Simulation summary

fcc Cu by GFN1-xTB (tight binding) -> isotropic shear modulus μ (Hill approximation) 17.60 GPa, polycrystalline Young's modulus (Hill) 48.85 GPa, elastic modulus C11 86.32 GPa, elastic modulus C12 65.28 GPa, elastic modulus C44 24.85 GPa, ν_VRH 0.387; vs measured: shear modulus 45.5 GPa (polycrystal, 291 K, worked, oscillation method), Young's modulus 120 GPa (293 K, soft), C11 168.4 GPa (cubic, single crystal, 298 K), C12 121 GPa (single crystal, 300 K), C44 75.4 GPa (cubic, single crystal, 298 K), Poisson's ratio 0.343 (rolled)